DFT results

amorphous In2O3 (a-In2O3), In atom (bonded to 6 O; 3.94 Å from the defect) at interstitial H (charge -1; as a hydroxyl; nearest metals In at 2.5 Å, In at 2.6 Å, In at 2.7 Å, In at 2.9 Å and In at 3.0 Å) / r2SCAN (remark: not checked against measurements; a learned potential made the glass; it may ionize in a larger cell; metals trap two of the electrons, and in HSE06 such forms are almost never as stable as charge +1; without the cell's charged background, about 0.2 eV higher per unit of positive charge; with the core hole its sign may differ) / initial-state In 1s core-level shift (CLS) from the mean In binding energy in the defect-free film: -0.32 eV / In 1s binding energy shift in the initial-state approximation, relative to the same atom without the defect: -0.14 eV
amorphous In-Ga-Zn-O (In:Ga:Zn = 5:1:3), In atom (bonded to 5 O and 1 H; to 6 O without the defect; 2.19 Å from the defect) at an O vacancy holding one H (charge +1; as H on metal; the missing O was bonded to 4 In; nearest metals In at 2.0 Å, In at 2.0 Å, In at 2.3 Å, In at 3.6 Å and In at 3.6 Å) / r2SCAN (remark: not checked against measurements; a learned potential made the glass; without the cell's charged background, about 0.2 eV higher per unit of positive charge; with the core hole its sign may differ) / initial-state In 1s core-level shift (CLS) from the mean In binding energy in the defect-free film: 0.16 eV / In 1s binding energy shift in the initial-state approximation, relative to the same atom without the defect: 0.40 eV
amorphous In-Ga-Zn-O (In:Ga:Zn = 10:1:1), In atom (bonded to 5 O; 2.79 Å from the defect) at an O vacancy with one H 2.7 Å away (charge -1; as H on metal; the missing O was bonded to 3 In; the metals nearest to the vacant site are Ga at 1.6 Å, In at 2.1 Å, In at 2.1 Å, In at 2.2 Å and In at 3.9 Å) / r2SCAN (remark: not checked against measurements; a learned potential made the glass; it may ionize in a larger cell; metals trap two of the electrons, and in HSE06 such forms are almost never as stable as charge +1; without the cell's charged background, about 0.2 eV higher per unit of positive charge; with the core hole its sign may differ) / initial-state In 1s core-level shift (CLS) from the mean In binding energy in the defect-free film: 0.19 eV / In 1s binding energy shift in the initial-state approximation, relative to the same atom without the defect: 0.05 eV
amorphous In-Ga-Zn-O (In:Ga:Zn = 2:1:3), In atom (bonded to 5 O; to 6 O without the defect; 2.53 Å from the defect) at an O vacancy holding one H (charge -1; as H on metal; the missing O was bonded to 3 In and 1 Zn; nearest metals In at 2.0 Å, Zn at 2.4 Å, In at 2.4 Å, In at 2.5 Å and Zn at 2.9 Å) / r2SCAN (remark: not checked against measurements; a learned potential made the glass; metals trap two of the electrons, and in HSE06 such forms are almost never as stable as charge +1; includes a lasting rearrangement of the glass; without the cell's charged background, about 0.2 eV higher per unit of positive charge; with the core hole its sign may differ) / initial-state In 1s core-level shift (CLS) from the mean In binding energy in the defect-free film: 0.33 eV / In 1s binding energy shift in the initial-state approximation, relative to the same atom without the defect: 0.04 eV
amorphous indium-zinc oxide (5:1 In:Zn), In atom (neighbours O at 2.09, 2.14, 2.19 and 2.30 Å; H at 1.75 Å; nearest metal Zn at 3.22 Å; 1.75 Å from the defect) at an O vacancy holding two H (charge 0; as two H on metals; the missing O was bonded to 3 In; nearest metals In at 2.0 Å, In at 2.3 Å, In at 2.5 Å, Zn at 2.9 Å and In at 3.4 Å) / r2SCAN (remark: not checked against measurements; a learned potential made the glass; with the core hole its sign may differ) / initial-state In 1s core-level shift (CLS) from the mean In binding energy in the defect-free film: 0.30 eV / In 1s binding energy shift in the initial-state approximation, relative to the same atom without the defect: 0.24 eV
amorphous In-Ga-Zn-O (In:Ga:Zn = 4:1:1), In atom (bonded to 5 O; 3.89 Å from the defect) at an O vacancy holding one H (charge -1; as H on metal; the missing O was bonded to 4 In; nearest metals In at 1.9 Å, In at 1.9 Å, In at 2.2 Å, In at 2.7 Å and In at 3.9 Å) / r2SCAN (remark: not checked against measurements; a learned potential made the glass; it may ionize in a larger cell; metals trap two of the electrons, and in HSE06 such forms are almost never as stable as charge +1; without the cell's charged background, about 0.2 eV higher per unit of positive charge; with the core hole its sign may differ) / initial-state In 1s core-level shift (CLS) from the mean In binding energy in the defect-free film: 0.28 eV / In 1s binding energy shift in the initial-state approximation, relative to the same atom without the defect: 0.03 eV
amorphous In-Ga-Zn-O (In:Ga:Zn = 3:1:1), In atom (neighbours O at 2.10, 2.11, 2.12, 2.22 and 2.26 Å; nearest metal Zn at 3.04 Å), sample 7, generated by quenching, no defect introduced / r2SCAN (remark: not checked against measurements; a learned potential made the glass) / initial-state In 1s core-level shift (CLS) from the mean In binding energy in the defect-free film: 0.38 eV
amorphous In-Ga oxide (In:Ga = 3:1), In atom (bonded to 5 O and 1 H; to 6 O without the defect; 2.34 Å from the defect) at an O vacancy holding one H (charge -1; as H on metal; the missing O was bonded to 4 In; nearest metals In at 2.0 Å, In at 2.3 Å, In at 2.3 Å, In at 2.3 Å and In at 3.6 Å) / r2SCAN (remark: not checked against measurements; a learned potential made the glass; it may ionize in a larger cell; metals trap two of the electrons, and in HSE06 such forms are almost never as stable as charge +1; without the cell's charged background, about 0.2 eV higher per unit of positive charge; with the core hole its sign may differ) / initial-state In 1s core-level shift (CLS) from the mean In binding energy in the defect-free film: 0.40 eV / In 1s binding energy shift in the initial-state approximation, relative to the same atom without the defect: 0.46 eV
amorphous In-Zn oxide (In:Zn = 1:1), In atom (bonded to 5 O and 1 H; to 6 O without the defect; 1.95 Å from the defect) at an O vacancy with one H 4.6 Å away (charge -1; as H on metal; the missing O was bonded to 3 In and 1 Zn; the metals nearest to the vacant site are In at 1.7 Å, In at 2.3 Å, In at 2.5 Å, In at 2.5 Å and Zn at 3.5 Å) / r2SCAN (remark: not checked against measurements; a learned potential made the glass; it may ionize in a larger cell; metals trap two of the electrons, and in HSE06 such forms are almost never as stable as charge +1; without the cell's charged background, about 0.2 eV higher per unit of positive charge; with the core hole its sign may differ) / initial-state In 1s core-level shift (CLS) from the mean In binding energy in the defect-free film: -0.19 eV / In 1s binding energy shift in the initial-state approximation, relative to the same atom without the defect: 0.25 eV
a-InGaZnO4 (low density, 4.75 g/cc), In atom (bonded to 4 O; to 5 O without the defect; 2.48 Å from the defect) at an O vacancy (charge +2; the missing O was bonded to 1 In and 3 Zn; nearest metals Zn at 2.0 Å, Zn at 2.5 Å, In at 2.5 Å, Zn at 2.9 Å and Zn at 3.2 Å) / r2SCAN (remark: not checked against measurements; a learned potential made the glass; without the cell's charged background, about 0.2 eV higher per unit of positive charge; with the core hole its sign may differ) / initial-state In 1s core-level shift (CLS) from the mean In binding energy in the defect-free film: 0.44 eV / In 1s binding energy shift in the initial-state approximation, relative to the same atom without the defect: 0.10 eV
amorphous In-Ga oxide (In:Ga = 2:1), In atom (bonded to 6 O; 2.66 Å from the defect) at interstitial H (charge +1; as a hydroxyl; nearest metals Ga at 2.2 Å, Ga at 2.5 Å, In at 2.7 Å, In at 2.8 Å and Ga at 2.8 Å) / r2SCAN (remark: not checked against measurements; a learned potential made the glass; without the cell's charged background, about 0.2 eV higher per unit of positive charge; with the core hole its sign may differ) / initial-state In 1s core-level shift (CLS) from the mean In binding energy in the defect-free film: -0.15 eV / In 1s binding energy shift in the initial-state approximation, relative to the same atom without the defect: 0.33 eV
amorphous In-Ga-Zn-O (In:Ga:Zn = 1:2:1), In atom (bonded to 6 O; 3.89 Å from the defect) at an O vacancy holding two H (charge 0; as two H on metals; the missing O was bonded to 2 Ga and 1 Zn; nearest metals Zn at 1.7 Å, Ga at 1.9 Å, Ga at 2.1 Å, Ga at 3.1 Å and Zn at 3.3 Å) / r2SCAN (remark: not checked against measurements; a learned potential made the glass; with the core hole its sign may differ) / initial-state In 1s core-level shift (CLS) from the mean In binding energy in the defect-free film: -0.16 eV / In 1s binding energy shift in the initial-state approximation, relative to the same atom without the defect: -0.12 eV